Computed values

Ca-La-Ag-Au compound CaLa2AgAu5 [Amm2, no. 38]
functional: vdW-DF2
remark: doubtful: it includes the strain energy of another functional's geometry
formation energy per atom: -0.70 eV/atom

Pt-In compound Pt5In3 [Pbam, no. 55]
functional: PBEsol
formation energy per atom: -0.42 eV/atom

La-Pt-Ni-Pd compound La4PtNiPd2 [Pmm2, no. 25]
functional: SOGGA
formation energy per atom: -0.68 eV/atom

Sc4Zn3Si (scandium zinc silicide) [R-3m, no. 166]
functional: GAM
remark: doubtful: it includes the strain energy of another functional's geometry
formation energy per atom: -0.34 eV/atom